Simulation summary

crystal & space group & system & theory & remark & result \\
\hline
tetragonal Sc₅Co₄In & P4/mmm, No. 123 & - & GGA-PBEsol & doubtful & density of states within about 0.2 eV of the Fermi level 0.492 states/eV per atom; spin polarisation near the Fermi level 29.07 % \\
rhombohedral Bi₃Se₄ & R3̄m, No. 166 & -2% uniaxial deformation along [0001] & TM & - & density of states within about 0.2 eV of the Fermi level 0.379 states/eV per atom \\
orthorhombic MoRh₂Pt & Pmm2, No. 25 & under uniaxial strain of +2.25% in the [010] direction, other dimensions fixed & vdW-DF-C09 & - & density of states within about 0.2 eV of the Fermi level 1.102 states/eV per atom; mean Fermi velocity 3.496 10⁵ m/s; energy relative to the unstrained cell 11.37 meV/atom; uniaxial stress, positive in tension 10.73 GPa \\
cubic CdO & Fm3̄m, No. 225 & +1% biaxial strain parallel to (110) & DFT-LDA & - & density of states within about 0.2 eV of the Fermi level 0.233 states/eV per atom; mean Fermi velocity 2.288 10⁵ m/s \\
orthorhombic Sc₂SnSe & Cmcm, No. 63 & - & SOGGA11 & - & density of states within about 0.2 eV of the Fermi level 0.524 states/eV per atom \\
rhombohedral In₄Cd₃ & R3̄m, No. 166 & - & GGA-PBEsol & doubtful: it relaxed to a cell whose proportions differ from the given one's by over 8% & density of states within about 0.2 eV of the Fermi level 0.409 states/eV per atom \\
cubic Ir₇Hg & Fm3̄m, No. 225 & -1.5% biaxial strain parallel to (111) & vdW-DF-cx & - & density of states within about 0.2 eV of the Fermi level 0.997 states/eV per atom; energy relative to the unstrained cell 14.52 meV/atom; mean in-plane stress, positive in tension -11.05 GPa \\
tetragonal CaCoSb₂ & P4/nmm, No. 129 & P = 4 GPa & HSE & - & density of states within about 0.2 eV of the Fermi level 0.242 states/eV per atom; spin polarisation near the Fermi level 31.85 %; largest spin moment on one atom 1.772 μB \\
TaRhNiZn & I-4m2 & on the lattice of TaRhPtZn & r²SCAN & doubtful: the average over energy may be far from the value at the Fermi level itself, and can even change the other way & density of states within about 0.2 eV of the Fermi level 0.642 states/eV per atom; mean Fermi velocity 1.503 10⁵ m/s \\
cubic VCd₃ & Pm3̄m, No. 221 & under uniaxial strain of -1.5% in the [110] direction, other dimensions fixed & PBEsol+SOC & not the ground state; doubtful: the run may have ended in a false, metastable or unconverged electronic or spin state & density of states within about 0.2 eV of the Fermi level 1.026 states/eV per atom; largest spin moment on one atom 1.338 μB; largest orbital moment on one atom, in size 0.059 μB \\
tetragonal YbPd₂Pt & P4/mmm, No. 123 & +0.8% biaxial strain parallel to (001) & HSE & doubtful: the average over energy may be far from the value at the Fermi level itself, and can even change the other way & density of states within about 0.2 eV of the Fermi level 1.085 states/eV per atom \\
cubic Sr₂Au₆In & Fm3̄m, No. 225 & P = 2 GPa & GGA-PBEsol & - & density of states within about 0.2 eV of the Fermi level 0.253 states/eV per atom \\
A15 Mo3Pt & Pm-3n & - & WC & doubtful & density of states within about 0.2 eV of the Fermi level 0.927 states/eV per atom \\
tetragonal Mg₂Y₃ & P4/mmm, No. 123 & P = 4.5 GPa & GGA-PBEsol & - & density of states within about 0.2 eV of the Fermi level 1.174 states/eV per atom \\
tetragonal Mo₂B & I4/mcm, No. 140 & using the Mn₂B cell parameters & LAK & - & density of states within about 0.2 eV of the Fermi level 0.448 states/eV per atom \\
trigonal CoPtRu₂Si₅ & P3m1, No. 156 & using the CoPtNi₂Si₅ cell parameters & GGA-PBEsol & - & density of states within about 0.2 eV of the Fermi level 0.554 states/eV per atom \\
Ti2GeN & P63/mmc & +4.5% shear strain between [0001] and [1-100] & TPSS & - & density of states within about 0.2 eV of the Fermi level 0.533 states/eV per atom \\
monoclinic ordered LaAl₀.₇₅Ga₀.₂₅ & C2/m, No. 12 & - & GGA-PBEsol & - & density of states within about 0.2 eV of the Fermi level 0.494 states/eV per atom; shear modulus (Hill average) 34.60 GPa; Young's modulus (Hill average) 86.33 GPa; Poisson's ratio (Hill average) 0.247; longitudinal speed of sound in a polycrystal 4.204 km/s; transverse speed of sound in a polycrystal 2.436 km/s \\
orthorhombic RuGe & Pnma, No. 62 & - & vdW-DF3-opt2 & - & density of states within about 0.2 eV of the Fermi level 0.839 states/eV per atom \\
rhombohedral SnSi₈C & R3m, No. 160 & P = 3 GPa & GFN1-xTB (tight binding) & - & density of states within about 0.2 eV of the Fermi level 0.221 states/eV per atom \\
ε-Fe & - & +1.2% shear deformation between [112̄0] and [11̄00] & mBEEF & - & density of states within about 0.2 eV of the Fermi level 1.136 states/eV per atom; mean Fermi velocity 3.749 10⁵ m/s; energy relative to the unstrained cell 0.485 meV/atom; shear stress 2.409 GPa \\
tetragonal IrPtPdSi₃ & P4mm, No. 99 & - & DFT-LDA & - & density of states within about 0.2 eV of the Fermi level 0.576 states/eV per atom \\
trigonal SnNi₃Au₃In₃ & P3m1, No. 156 & - & r²SCAN & - & density of states within about 0.2 eV of the Fermi level 0.452 states/eV per atom \\
tetragonal Fe₃ZnCd₂ & P4/mmm, No. 123 & - & r2SCAN+SOC & - & density of states within about 0.2 eV of the Fermi level 0.453 states/eV per atom; largest spin moment on one atom 2.886 μB; largest orbital moment on one atom, in size 0.050 μB \\
cubic Ta₃Os & Pm3̄n, No. 223 & -0.75% uniaxial deformation along [110] & DFT-LDA & - & density of states within about 0.2 eV of the Fermi level 0.592 states/eV per atom \\
Ba2NiAg3Si2 & P3m1 & at 4 GPa & r2SCAN+SOC & - & density of states within about 0.2 eV of the Fermi level 0.407 states/eV per atom \\
orthorhombic ordered Mo₀.₂₅W₀.₇₅ & Cmcm, No. 63 & - & GGA-PBEsol & - & density of states within about 0.2 eV of the Fermi level 0.531 states/eV per atom \\
TiF3 & Pm-3m & - & SOGGA & - & density of states within about 0.2 eV of the Fermi level 0.536 states/eV per atom; mean Fermi velocity 2.670 10⁵ m/s; spin polarisation near the Fermi level 99.13 %; shear modulus (Hill average) 47.13 GPa; Young's modulus (Hill average) 124.0 GPa; elastic constant C11 284.7 GPa \\
monoclinic Hg₂Ge₂Sb₃P & C2, No. 5 & - & GGA-PBEsol & - & density of states within about 0.2 eV of the Fermi level 0.054 states/eV per atom \\
tetragonal Ir₂GeB₂ & I4/mmm, No. 139 & - & OFR2 & - & density of states within about 0.2 eV of the Fermi level 0.345 states/eV per atom \\
orthorhombic CdSr₂RhO₅ & Immm, No. 71 & - & MS-B86bl & - & density of states within about 0.2 eV of the Fermi level 0.295 states/eV per atom \\
PdSe2 & Pnnm & on the lattice of NiSe2 & rMS-RPBEl & - & density of states within about 0.2 eV of the Fermi level 0.531 states/eV per atom \\